{"formula": "rhombohedral CaMg3Ge8", "sg": "R-3m", "xc": "DFT-PBEsol", "formation energy per atom [eV atom⁻¹]": -0.18}
{"formula": "rhombohedral TiGaO3", "sg": "R-3", "xc": "DFT-r2SCAN", "formation energy per atom [eV atom⁻¹]": -2.57}
{"formula": "trigonal Si7Ge9", "sg": "P3m1", "xc": "DFT-r2SCAN", "formation energy per atom [eV atom⁻¹]": 0.03}
{"formula": "tetragonal Rb2MnPbS4", "sg": "I-42m", "xc": "AM05", "remark": "not the ground state; doubtful: it includes the strain energy of another functional's geometry", "formation energy per atom [eV atom⁻¹]": -0.57}